First-principles data

DFT (r2SCAN) gives LaCuO3 (space group Ama2) a K/G of 2.29, a v_l of 5.78 km/s, a transverse wave speed c_T of 3.04 km/s, an average speed of sound of 3.40 km/s, a Debye temp. of 420 K and a minimum lattice thermal conductivity of 1.1 W/m-K.
r2SCAN+rVV10 predicts that C28H32N6 (space group P-1) has a K/G of 2.31, a v_l of 3.73 km/s, a transverse wave speed c_T of 1.96 km/s, an average speed of sound of 2.19 km/s, a Debye temp. of 313 K and a minimum lattice thermal conductivity of 0.98 W/m-K.
DFT (r2SCAN) gives YCu3O4 (space group Pm-3n) a K/G of 3.41, a v_l of 6.17 km/s, a transverse wave speed c_T of 2.83 km/s, an average speed of sound of 3.19 km/s, a Debye temp. of 428 K and a minimum lattice thermal conductivity of 1.3 W/m-K.
r2SCAN+rVV10 gives Ag7SbTe6 (space group R3) (remark: metallic, and in good metals electrons carry most of the heat) a K/G of 3.63, a v_l of 2.75 km/s, a transverse wave speed c_T of 1.23 km/s, an average speed of sound of 1.39 km/s, a Debye temp. of 140 K and a minimum lattice thermal conductivity of 0.33 W/m-K.
r2SCAN+U predicts that Co2CrO5 (space group C2/c) has a K/G of 1.56, a v_l of 8.31 km/s, a transverse wave speed c_T of 4.89 km/s, an average speed of sound of 5.42 km/s, a Debye temp. of 774 K and a minimum lattice thermal conductivity of 2.3 W/m-K.
DFT (r2SCAN) predicts that In2Ag2La (space group I4/mmm) (remark: metallic, and in good metals electrons carry most of the heat) has a K/G of 3.10, a v_l of 3.57 km/s, a transverse wave speed c_T of 1.69 km/s, an average speed of sound of 1.91 km/s, a Debye temp. of 195 K and a minimum lattice thermal conductivity of 0.46 W/m-K.
r2SCAN+rVV10 gives Ba3SeS2 (space group C2/c) a K/G of 1.74, a v_l of 4.15 km/s, a transverse wave speed c_T of 2.37 km/s, an average speed of sound of 2.63 km/s, a Debye temp. of 242 K and a minimum lattice thermal conductivity of 0.47 W/m-K.
DFT (r2SCAN) gives LaRu2Si2N (space group I4/mmm) (remark: metallic, and in good metals electrons carry most of the heat) a K/G of 2.67, a v_l of 6.21 km/s, a transverse wave speed c_T of 3.10 km/s, an average speed of sound of 3.48 km/s, a Debye temp. of 411 K and a minimum lattice thermal conductivity of 1.1 W/m-K.
r2SCAN+rVV10 predicts that Ga2SbTe4 (space group P4/nnc) has a K/G of 1.27, a v_l of 2.85 km/s, a transverse wave speed c_T of 1.77 km/s, an average speed of sound of 1.95 km/s, a Debye temp. of 183 K and a minimum lattice thermal conductivity of 0.35 W/m-K.
DFT (r2SCAN) gives Ga2Pt2MnTi (space group P-3m1) (remark: metallic, and in good metals electrons carry most of the heat) a K/G of 2.81, a v_l of 4.47 km/s, a transverse wave speed c_T of 2.19 km/s, an average speed of sound of 2.46 km/s, a Debye temp. of 297 K and a minimum lattice thermal conductivity of 0.81 W/m-K.
DFT (r2SCAN) gives Ni4MnSb (space group C2/m) (remark: metallic, and in good metals electrons carry most of the heat) a K/G of 2.49, a v_l of 5.30 km/s, a transverse wave speed c_T of 2.71 km/s, an average speed of sound of 3.04 km/s, a Debye temp. of 390 K and a minimum lattice thermal conductivity of 1.1 W/m-K.
DFT (r2SCAN) gives Ga7Cu5Sc (space group Imm2) (remark: metallic, and in good metals electrons carry most of the heat) a K/G of 1.97, a v_l of 4.99 km/s, a transverse wave speed c_T of 2.74 km/s, an average speed of sound of 3.06 km/s, a Debye temp. of 374 K and a minimum lattice thermal conductivity of 0.99 W/m-K.
DFT (r2SCAN) predicts that Nb2Ta7 (space group P-3m1) (remark: metallic, and in good metals electrons carry most of the heat) has a K/G of 3.18, a v_l of 4.33 km/s, a transverse wave speed c_T of 2.04 km/s, an average speed of sound of 2.30 km/s, a Debye temp. of 261 K and a minimum lattice thermal conductivity of 0.68 W/m-K.
DFT (r2SCAN) predicts that ScYO2 (space group R-3m) (remark: metallic, and in good metals electrons carry most of the heat) has a K/G of 2.15, a v_l of 6.96 km/s, a transverse wave speed c_T of 3.73 km/s, an average speed of sound of 4.16 km/s, a Debye temp. of 485 K and a minimum lattice thermal conductivity of 1.2 W/m-K.
DFT (r2SCAN) predicts that Ga4PdSr (space group Cmcm) (remark: metallic, and in good metals electrons carry most of the heat) has a K/G of 1.83, a v_l of 4.12 km/s, a transverse wave speed c_T of 2.31 km/s, an average speed of sound of 2.57 km/s, a Debye temp. of 284 K and a minimum lattice thermal conductivity of 0.67 W/m-K.
DFT (r2SCAN) gives Al6Ga3Zn2 (space group R-3m) (remark: metallic, and in good metals electrons carry most of the heat) a K/G of 3.98, a v_l of 4.76 km/s, a transverse wave speed c_T of 2.06 km/s, an average speed of sound of 2.33 km/s, a Debye temp. of 276 K and a minimum lattice thermal conductivity of 0.78 W/m-K.
DFT (r2SCAN) predicts that TaVP (space group Pnma) (remark: metallic, and in good metals electrons carry most of the heat) has a K/G of 1.90, a v_l of 6.23 km/s, a transverse wave speed c_T of 3.46 km/s, an average speed of sound of 3.86 km/s, a Debye temp. of 479 K and a minimum lattice thermal conductivity of 1.3 W/m-K.
DFT (r2SCAN) predicts that PtRhFeW (space group I-4m2) (remark: metallic, and in good metals electrons carry most of the heat) has a K/G of 1.99, a v_l of 5.36 km/s, a transverse wave speed c_T of 2.94 km/s, an average speed of sound of 3.28 km/s, a Debye temp. of 404 K and a minimum lattice thermal conductivity of 1.1 W/m-K.
r2SCAN+rVV10 predicts that monoclinic InSe (space group C2/m) has a K/G of 1.70, a v_l of 3.02 km/s, a transverse wave speed c_T of 1.73 km/s, an average speed of sound of 1.93 km/s, a Debye temp. of 192 K and a minimum lattice thermal conductivity of 0.40 W/m-K. As measured, InSe (hexagonal) has a Debye temperature of 190 K.
DFT (r2SCAN) predicts that Zn3Ni2La (space group P6/mmm) (remark: metallic, and in good metals electrons carry most of the heat) has a K/G of 2.60, a v_l of 4.54 km/s, a transverse wave speed c_T of 2.29 km/s, an average speed of sound of 2.56 km/s, a Debye temp. of 302 K and a minimum lattice thermal conductivity of 0.79 W/m-K.
DFT (r2SCAN) predicts that NiCa2Ge3 (space group Pmm2) (remark: metallic, and in good metals electrons carry most of the heat) has a K/G of 1.75, a v_l of 4.96 km/s, a transverse wave speed c_T of 2.83 km/s, an average speed of sound of 3.14 km/s, a Debye temp. of 338 K and a minimum lattice thermal conductivity of 0.77 W/m-K.
DFT (r2SCAN) gives Al7Ag4Ba3 (space group C2/m) (remark: metallic, and in good metals electrons carry most of the heat) a K/G of 1.73, a v_l of 3.74 km/s, a transverse wave speed c_T of 2.14 km/s, an average speed of sound of 2.37 km/s, a Debye temp. of 243 K and a minimum lattice thermal conductivity of 0.53 W/m-K.
DFT (r2SCAN) gives Sc2PtSi (space group Amm2) (remark: metallic, and in good metals electrons carry most of the heat) a K/G of 2.32, a v_l of 5.09 km/s, a transverse wave speed c_T of 2.66 km/s, an average speed of sound of 2.98 km/s, a Debye temp. of 335 K and a minimum lattice thermal conductivity of 0.83 W/m-K.
DFT (r2SCAN) gives Pt2Sb (space group Cmc2_1) (remark: metallic, and in good metals electrons carry most of the heat) a K/G of 3.46, a v_l of 3.91 km/s, a transverse wave speed c_T of 1.78 km/s, an average speed of sound of 2.01 km/s, a Debye temp. of 227 K and a minimum lattice thermal conductivity of 0.60 W/m-K.